Formula; Symmetry; System; Method; Remark; Isotropic component of the ¹⁷⁷Hf hyperfine tensor [MHz]; Dipolar ¹⁷⁷Hf hyperfine coupling constant T (A∥ = a_iso + 2T) [MHz]
monoclinic HfO2; P21/c; interstitial Fe, charge +1, spin 3/2, about Ci symmetry, nucleus: Hf with 7 O at 2.03 to 2.26 Å, 4.68 Å from the atom with the most spin, mean of 2 alike; PBEsol on HSE06 geometries; "hardly checked against measurements for such a metal; the isotropic part lacks core polarization"; 1.11; 0.18
HfSiO4; #141; vacancy–vacancy defect pair (V_{O}–V_{O}), charge -1, spin 1/2, about C1 symmetry, nucleus: Hf with 7 O at 2.11 to 2.28 Å, 3.49 Å from the atom with the most spin; DD-PBE0 on HSE06 geometries; "hardly checked against measurements for such a metal; this charge is never the stable one; the orbital term is left out, and may be large; the isotropic part lacks core polarization"; 44.0; 5.01
ZrHfO4; #7; Al–vacancy defect pair (Al_{Zr}–V_{O}), polar orthorhombic phase, Hf and Zr in alternate (001) planes, charge +2, spin 1/2, on the O site with 2 Hf and 2 Zr at a mean 2.19 Å, about C1 symmetry, nucleus: Hf with 7 O at 2.02 to 2.34 Å, 2.34 Å from the atom with the most spin; DD-PBE0 on HSE06 geometries; the isotropic part lacks core polarization; -7.28; 0.27